DFT results

formula & symmetry & system & method & remark & result \\
\hline
ZrN & Fm$\bar{3}$m & under (111)[11$\bar{2}$] shear, all other stress components relaxed & GGA-PBEsol & past the first instability in r2SCAN & Cauchy shear stress at 49% shear strain 43.3 GPa \\
underdense amorphous InGaZnO$_4$ of density 4.75 g/cm³ & - & O atom (neighbours Zn at 1.88 Å (which has 3 O), Zn at 1.94 Å (4 O), In at 2.12 Å (4 O); 2.99 Å from the defect) at an O vacancy (charge +1; the missing O was bonded to 3 In; nearest metals In at 2.2 Å, In at 2.3 Å, In at 3.0 Å, Zn at 3.2 Å and In at 3.7 Å) & r2SCAN meta-GGA & a learned potential made the glass; this form is never the stable one in HSE06 & s-orbital spin population in the atom's PAW sphere 0.008 electrons; atomic p spin population (PAW sphere) 0.035 electrons \\
a 2-atom Ag cluster on Ru(0001), with a full layer of H in fcc hollows & - & lowest form found, unreacted with the surface & RPBE & the same calculation in r2SCAN+rVV10 missed its lab check & −E$_{form}$ per atom of the adsorbed cluster, relative to isolated adatoms (positive = stable) 0.06 eV; dissociation energy for loss of one atom as an isolated adatom 0.13 eV; formation energy per atom with respect to bulk metal 0.84 eV; mean adsorption energy per atom relative to free atoms (positive = exothermic) 1.18 eV \\
tetragonal (P42/nmc) ZrO2 with Ga on 6.25% of the cation sites and compensating vacancies on 1.56% of the O sites & - & clamped to the polar phase's (111) plane at 0% biaxial strain, in its own lowest orientation, one quasi-random Zr30Ga2O63 cell & r2SCAN+rVV10 & - & average Bader charge of Ga 1.98 e; average Bader charge of Zr 2.69 e; average Bader charge of O -1.34 e \\
GaN & P63mc & wurtzite structure, in shear on (11-20) along [0001], other stresses relaxed & r2SCAN meta-GGA & on a k-mesh that may miss the band edges & theoretical energy gap E$_g$ at a shearing strain of 0% 2.31 eV; theoretical energy gap E$_g$ at a shearing strain of 1.4% 2.28 eV; theoretical energy gap E$_g$ at a shearing strain of 3.5% 2.22 eV; theoretical energy gap E$_g$ at a shearing strain of 7% 2.09 eV; theoretical energy gap E$_g$ at a shearing strain of 10.5% 1.94 eV; theoretical energy gap E$_g$ at a shearing strain of 14% 1.78 eV \\
CH$_3$C(CH$_2$)NH(a) → CH$_3$C(CH$_2$)N(a) + H(a) on NiSi(111)-Ni/Si & - & - & RPBE//rev-vdW-DF2 & not checked against measurements & reaction energy with each species adsorbed separately -0.06 eV \\
hydroxylated m-HfO$_2$($\bar{1}$11) slab with 2.3 singly coordinated and 2.3 bridge-bonded OH groups per nm² of surface & - & Si atom (in C3H7Cl2Si; bonded to C and 2 Cl, and to O of the surface) of reacted Si(nPr)Cl3 (split into C3H7Cl2Si (on Hf and O) and Cl (on Hf)), surface coverage 0.76 nm⁻² & r2SCAN on r2SCAN+rVV10 geometries & other products may be lower & initial-state Bader charge of Si (no core hole) 2.91 e; final-state Bader charge of Si, including the core-hole charge 2.36 e; extra electrons in the adsorbate's Bader volumes with the core hole relative to the ground state (overestimate of charge transfer) 0.31 \\
α-cristobalite SiO2(101) with 4.9 single silanols per nm² & - & ordered monolayer of the aminosilane C22H49NSi (O-H* + R-SiMe2(NMe2) → O-SiMe2R* + HNMe2, R = octadecyl), 2.45 molecules per nm², 2 per cell & optB88-vdW on rev-vdW-DF2 geometries & not checked against measurements & grafting energy per molecule from the vapour onto the ungrafted surface (favourable when negative) -2.78 eV \\
wurtzite AlN with Zr on 6.25% of the cation sites and compensating vacancies on 2.08% of the cation sites & - & (0001) film at -2% biaxial strain, one quasi-random Al44Zr3N48 cell, single domain & GGA-PBEsol & not checked against measurements & C$_{11}$ 370 GPa; C$_{12}$ 163 GPa; C$_{13}$ 116 GPa; C$_{33}$ 321 GPa; C$_{44}$ 94 GPa \\
fully strained In$_{0.5}$Ga$_{0.5}$P epilayer on GaAs(001) & - & In atom (bonded to 4 P at 2.52 Å; 7.7 Å into the In0.5Ga0.5P from the interface) in a stack & r2SCAN ΔSCF on HSE06 geometries & atoms' shifts narrowly missed their lab check; one small model of the interface; the alloy is an ordered stand-in & ΔBE(In 3d) vs. the In$_{0.5}$Ga$_{0.5}$P interior mean -0.01 eV \\
SiHI3 adsorbed on Ru/Si-terminated CsCl-type RuSi(110) & - & - & rev-vdW-DF2 & this method missed its lab check on binding energies & ΔG$_{ads}$ (harmonic approximation, 200 °C, 10 Pa) 0.22 eV; ΔG$_{ads}$ (harmonic approximation, 300 °C, 10 Pa) 0.50 eV; ΔG$_{ads}$ (harmonic approximation, 400 °C, 10 Pa) 0.76 eV \\
Cu & Fm$\bar{3}$m & brittle cleavage along a (111) sheet of Rh solutes occupying Cu lattice sites, Rh areal density 4.52 nm⁻², i.e. 1 per 4 in-plane primitive cells, uncharged cell, interlayer spacing 2.06 Å at the cut & r2SCAN meta-GGA & this method missed its lab check & change in relaxed work of separation per Rh atom (bulk-to-surface segregation energy, negative if embrittling) 0.17 eV; relaxed (W$_{sep}$ − W$_{sep}$,pure)/W$_{sep}$,pure 3.8 % \\
V_O near the a-Al$_2$O$_3$/a-InGaZn$_4$O$_7$ interface & - & 6.4 Å into the amorphous InGaZn4O7 from interface 1, total charge +1, reaction: H in the O vacancy → the vacancy + H on a nearby anion & HSE06 hybrid DFT & one path at one site in one model; not checked against measurements & ΔE‡ (forward) 0.97 eV \\
gallium zinc oxide (amorphous, 5 Ga per 1 Zn) & - & 15 O atoms (those within 4 Å of the defect) at an O vacancy holding one H (charge -1; as H on metal; the missing O was bonded to 3 Ga; nearest metals Ga at 1.3 Å, Ga at 2.0 Å, Ga at 2.4 Å, Ga at 3.0 Å and Ga at 3.5 Å) & r2SCAN meta-GGA & not checked against measurements; a learned potential made the glass; metals trap two of the electrons, and in HSE06 such forms are almost never as stable as charge +1; without the cell's charged background, about 0.2 eV higher per unit of positive charge & mean initial-state chemical shift in O 1s binding energy with respect to the same sites in the defect-free host -0.17 eV \\
XeF2 adsorbed on Si0.5Ge0.5(100), with OH on each dimer's Si and H on its Ge, on alternate sides of the row & - & coverage 0.82 per nm², reacted: split into Xe (unbound), F (on Ge) and F (on Si), 2 Xe-F bonds opened & r2SCAN+rVV10 & not checked against measurements; one random arrangement of the alloy; other products may be lower & adsorption energy of the reacted state relative to the gas-phase molecule (negative if exothermic) -6.48 eV \\
the reaction RuHF4* + H* → RuF4* + H2* on Al-terminated RuAl(100) & - & - & RPBE//rev-vdW-DF2 & - & barrier height from the separately adsorbed reactants 2.02 eV \\
clean W(110) & - & tricarbonyl(trimethylenemethane)ruthenium adsorbed on a full inhibitor layer of butanal (bound by butanal → C4H7O* + ½ H2; 4.0 per nm²), less one molecule per cell,, surface cell area 1.48 nm² & transition-state theory on optB88-vdW//r2SCAN+rVV10 & not checked against measurements; it binds more strongly between the inhibitors; with estimated vibrations & activation energy for molecular desorption from the Arrhenius equation at 250 °C 1.21 eV; log10 of the rate constant for non-dissociative desorption in s⁻¹ at 150 °C 6.3; log10 of the rate constant for non-dissociative desorption in s⁻¹ at 250 °C 9.1; log10 of the rate constant for non-dissociative desorption in s⁻¹ at 350 °C 11.0 \\
polar orthorhombic (Pca21) HfO$_2$ with Sc on 6.25% of the cation sites and F on 3.12% of the anion sites & - & σ = 0, single SQS configuration, Hf$_{30}$Sc$_2$O$_{62}$F$_2$ & r2SCAN+rVV10 & not checked against measurements & polycrystalline bulk modulus in the Hill approximation 224 GPa; VRH shear modulus 118 GPa \\
vacuum-separated Hf$_{0.5}$Zr$_{0.5}$O$_2$ (001) slab containing 6 cation planes and constructed from the nonpolar orthorhombic structure (space group Pbcn) & - & indices based on a 5.0 × 5.7 × 5.2 Å unit cell, layered Hf/Zr ordering, 2 adsorbed H$_2$O per face, 28 Å² surface cell & one-shot HSE06 on r2SCAN+rVV10 orbitals and geometries & not checked against measurements & relative energy ΔE taking the bulk m-phase (P21/c) and isolated H$_2$O at 0 K as zero 42.6 meV per cation; ΔE$_{bulk}$ of the parent phase relative to the m-phase (P21/c) 82.6 meV per cation \\
the product complex of the gas-phase silylation HfCl4 + SiHCl3 → Hf(SiCl3)Cl3 + HCl & - & singlet & r2SCAN-D4//ωB97X-D3(BJ) & not checked against measurements & relative enthalpy at 298 K (vs. separated reactants) 167.1 kJ/mol \\
Mo(CH$_2$CHCHCH$_2$)(CH$_2$CHCCH$_2$) adsorbed on the Mo(110) surface & - & - & rev-vdW-DF2 & this method missed its lab check & ΔE$_f$ (vs. Mo(s), CH$_4$(g), H$_2$(g)) 5.32 eV \\
hexafluorobutadiene adsorbed on hydroxylated α-Al2O3(0001), with 15.3 bridging OH per nm² & - & associative (non-dissociative) adsorption at 0.73 nm⁻² & rev-vdW-DF2//r2SCAN+rVV10 & not checked against measurements & adsorption energy, negative when adsorption is favourable -0.52 eV \\
Si-site C at the symmetric tilt grain boundary with (112) boundary plane and [1$\bar{1}$0] tilt axis in C11b WSi$_2$ & - & A = 0.82 nm² per solute & RPBE & not checked against measurements; the solute relaxes over 1 Å off that site & E$_{seg}$ at the most stable segregation site, relative to a substitutional site in bulk WSi$_2$ (negative if bound) -2.88 eV \\
pair of neutral Se and Rh atoms in vacuum & - & selenium projectile, rhodium target at rest, energies in the laboratory system, classical scattering by the repulsive branch of the lowest state identified & scalar-relativistic r2SCAN & not checked against measurements & nuclear stopping cross-section S$_n$(E) at E = 177 eV 383 eV Å²; nuclear stopping cross-section S$_n$(E) at E = 530 eV 754 eV Å²; nuclear stopping cross-section S$_n$(E) at E = 1767 eV 1380 eV Å²; nuclear stopping cross-section S$_n$(E) at E = 5302 eV 2180 eV Å² \\